With PBEsol on r²SCAN geometries, we obtain for a single La atom inserted into an amorphous SiCN:H network with 39 at.% H (charge +3, Fermi level at mid-gap, mean over cells' lowest sites) (remark: not checked against measurements; the glass is a bond-switching model; the glass settled further in some cells) a dissolution energy relative to bulk La of 2.08 eV and an insertion energy relative to an isolated La atom of -2.67 eV. Calculations on the recoil ejection of SiH2 from the surface of Si(100)-(2×1), with one H on each dimer atom, then modified (added HCl: 1.7 per nm²) (kick along the outward normal to the group SiH2 as a whole, which has 2 Si-Si bonds to the surface and whose Si lies 1.82 Å below the highest atom, 1.18 nm² cell at 0 K, one trajectory after a recoil of 6.457 eV) with r²SCAN molecular dynamics yield a kinetic energy of SiH$_{2}$ along the surface normal at t = 206.84 fs of 0.08 eV and a kinetic energy of SiH$_{2}$ along the surface normal at t = 284.62 fs of 0.05 eV. With transition-state theory on r²SCAN+rVV10, we obtain for one H2 molecule in a-Al$_{2}$O$_{3}$ (at one cell's bottleneck, in a ring of 5 Al and 5 O atoms, centred 1.77 Å from the nearest atom of the undisturbed glass, closest contact H to O 1.76 Å) (remark: not checked against measurements; a learned potential made the glass; uncertain by an order of magnitude or more; a real film may be far more permeable) a decimal logarithm of the permeability P (mol m⁻¹ s⁻¹ Pa⁻¹) of that simulation cell in the dilute-gas limit at 25 °C of -41.6, a decimal logarithm of the permeability P (mol m⁻¹ s⁻¹ Pa⁻¹) of that simulation cell in the dilute-gas limit at 200 °C of -31.3 and a decimal logarithm of the permeability P (mol m⁻¹ s⁻¹ Pa⁻¹) of that simulation cell in the dilute-gas limit at 400 °C of -26.1. With RPBE, we obtain for a 6-atom Mo cluster on bare CoSi$_{2}$(111), ending in a Si-Co-Si trilayer (unreacted with the surface) (remark: the same calculation in r2SCAN+rVV10 missed its lab check; a larger cell may hold a lower, longer shape; the flat form isn't level) an energy of the heaped or upright form less the flat-lying form of -0.21 eV. With harmonic transition-state theory on RPBE//rev-vdW-DF2, we obtain for AlH$_{2}$F* → AlH$_{2}$* + F* on W(110) a decadic logarithm of the forward rate coefficient in s⁻¹ at 200 °C of -1.0, a decadic logarithm of the forward rate coefficient in s⁻¹ at 300 °C of 1.4, a decadic logarithm of the forward rate coefficient in s⁻¹ at 400 °C of 3.1, a log10 of the site-normalized backward rate constant in s⁻¹ at unit coverages, 300 °C of 11.2 and a log10 γ at 300 °C, γ = reaction probability per gas-surface collision of 0.0. Calculations on ion-pair production in the gas phase (e + MoOS$_{2}$ → MoS$_{2}$⁺ + O⁻ + e) with CCSD(T)//ωB97X-D3(BJ) (remark: not checked against measurements; some of this molecule's thresholds have a large triples correction; spin-contaminated) yield an E$_{th}$ (thermochemical, 0 K) of 12.57 eV. With transition-state theory on rev-vdW-DF2//r²SCAN+rVV10 (no better than guessing on published processes), we obtain for the initial uptake of methoxo(methyl)bis(methylcyclopentadienyl)hafnium after the inhibitor acetylacetone (enol) (100 Pa; a full layer wherever it stays) on clean copper (111) versus OH-terminated amorphous SiO$_{2}$ (4.1 OH/nm²) (precursor at 10 Pa) (remark: this method missed its lab check on sticking probabilities; first steps on ideal surfaces, not a film's selectivity; one patch of a glass that a learned potential made; the limits are for a further step that takes 1 s or no time; the reference surface relaxed to a lower form; the slab has a lower form; this approach missed its lab check on selectivity; uptake on Cu(111) may be too low) a lower limit of the common logarithm of the Cu(111)-to-SiO$_{2}$ uptake-rate ratio at 150 °C of -11.7, a lower limit of the common logarithm of the Cu(111)-to-SiO$_{2}$ uptake-rate ratio at 250 °C of -10.0, a lower limit of the common logarithm of the Cu(111)-to-SiO$_{2}$ uptake-rate ratio at 350 °C of -8.3, an upper estimate of log10 of the uptake rate on Cu(111) relative to SiO$_{2}$ at 150 °C of -3.4, an upper estimate of log10 of the uptake rate on Cu(111) relative to SiO$_{2}$ at 250 °C of -3.3 and an upper estimate of log10 of the uptake rate on Cu(111) relative to SiO$_{2}$ at 350 °C of -2.7. With optB88-vdW//rev-vdW-DF2, we obtain for cyclo[CH(O)CHCHCHCHCH]* → C$_{6}$H$_{6}$* + O* on Rh(211) (remark: the same calculation in rev-vdW-DF2 missed its lab check) a forward barrier E$_{a}$,fwd, referenced to the adsorbed reactant of 0.61 eV. Calculations on the gas-phase DEA channel SiH(NH$_{2}$)$_{3}$ + e⁻ → SiH(NH$_{2}$)$_{2}$ + NH$_{2}$⁻ with CCSD(T)//ωB97X-D3(BJ) (remark: not checked against measurements) yield an E$_{th}$ (thermochemical, 0 K) of 4.03 eV. With r²SCAN, we obtain for a C self-interstitial next to a C self-interstitial in cubic carbon (No. 227) (charge 0) (remark: such values missed their lab check) an initial-state shift in C 1s core-electron binding energy (ΔCEBE) from its perfect-crystal value, for a single atom 1.0 Å from the defect center of -2.26 eV, an initial-state shift in C 1s core-electron binding energy (ΔCEBE) from its perfect-crystal value, for a single atom 1.1 Å from the defect center of -2.34 eV, an initial-state shift in C 1s core-electron binding energy (ΔCEBE) from its perfect-crystal value, for a single atom 1.3 Å from the defect center of -1.13 eV, an initial-state shift in C 1s core-electron binding energy (ΔCEBE) from its perfect-crystal value, for a single atom 1.4 Å from the defect center of -0.76 eV, an initial-state shift in C 1s core-electron binding energy (ΔCEBE) from its perfect-crystal value, for a single atom 1.6 Å from the defect center of -0.97 eV and an initial-state C 1s BE shift vs. pristine bulk (one atom at 1.8 Å from the defect center, lower-valued of 2 distinct environments there) of -0.82 eV. Calculations on the reaction O-H* + Hf(MeCp)2Me(OMe) → O-Hf(MeCp)2(OMe)* + CH4 (Hf(MeCp)2Me(OMe) = methoxo(methyl)bis(methylcyclopentadienyl)hafnium) on hydroxylated monoclinic ZrO2(-111), with 4.5 bridging OH per nm² (1.33 nm² cell, gas at 10 Pa) with transition-state theory on r²SCAN+rVV10 (remark: this method missed its lab check on sticking probabilities; includes a rearrangement of the surface; other bonds change too; with estimated vibrations) yield a log₁₀ of the Arrhenius prefactor for the surface reaction starting from the adsorbed state, in s⁻¹, at 250 °C of 13.5 and a decadic logarithm of the rate coefficient in s⁻¹ for reaction out of the adsorbed state at 250 °C of 7.9. With rev-vdW-DF2//r²SCAN+rVV10, we obtain for a neutral In atom on Ge's site in chlorine-covered germanium (001) 2×1 surface (1.28 nm² cell) (remark: r2SCAN+rVV10 missed its lab check) a surface-layer segregation energy, referenced to the ninth layer, negative if favourable of -0.55 eV, a segregation energy from layer 9 to layer 2, negative if favorable of -0.07 eV, a segregation energy from layer 9 to layer 3 (between dimer rows), negative if favorable of -0.27 eV, a ΔE$_{seg}$ (L9 → L3, sub-dimer-row site), <0 favourable of 0.16 eV, an E$_{seg}$(9→4), inter-row site, negative = favourable of -0.16 eV and an E$_{seg}$, 9th → 4th layer, under a dimer row (negative if favorable) of 0.15 eV.